{"compound": "Sn substituting for Al at the (112)[1-10] symmetric tilt grain boundary in θ-CuAl2", "system": "substituting on the most open Al site, one solute atom per 0.83 nm²", "method": "r²SCAN", "remark": "not checked against measurements", "segregation energy relative to a substitutional site in bulk CuAl2 (negative = favorable segregation) [eV]": -0.29}
{"compound": "Ni substituting for Cu at the coincidence interface of Al-terminated θ-CuAl2(001) with O-terminated α-quartz SiO2(0001)", "system": "one solute atom per 1.08 nm², matched at 3:5 surface cells, rotated by 15°, SiO2 strained by 3.5% and -0.4%", "method": "RPBE", "remark": "not checked against measurements; an idealized interface, with no sites tried inside the SiO2; the partner has distorted", "minimum segregation energy over all sites, relative to a substitutional site in bulk CuAl2 (negative if bound) [eV]": -0.28}